Calculated properties

Calculations on Mg on Hf's site next to Ta on Hf's site in monoclinic HfO2 (P21/c) (charge 0, spin 1/2, about C1 symmetry, nucleus: Hf with 7 O at 2.04 to 2.23 Å, 2.23 Å from the atom with the most spin) with r2SCAN on HSE06 geometries (remark: this charge is never the stable one; the isotropic part lacks core polarization) yield a ¹⁷⁷Hf isotropic hyperfine parameter a_iso of -15.5 MHz and a ¹⁷⁷Hf dipolar HFC A_dip (A∥ = A_iso + 2A_dip) of -0.68 MHz.